Computed values

| crystal | symmetry | system | theory | remark | total spin moment per cell [μ_B] | largest local magnetic moment (spin contribution) [μ_B] |
|---|---|---|---|---|---|---|
| In7NP6 | Imm2 | neutral In vacancy (site 4 of 4), 28-atom cell | DFT-PBEsol | doubtful: the moment doesn't fit the electron count, so bands are partly filled on this k-mesh | 0.889 | 0.347 |
| Ca3RuO6 | R-3 | neutral O vacancy (site 1 of 2), 40-atom cell | DFT-PBEsol | - | 10 | 1.456 |
| TaLaBa2O6 | R-3 | Li replacing Ta, 1 in 4 | N12 | - | 3.999 | 0.448 |
| rock-salt KCl | - | O replacing Cl, 25% O | TASK | - | 1 | 0.599 |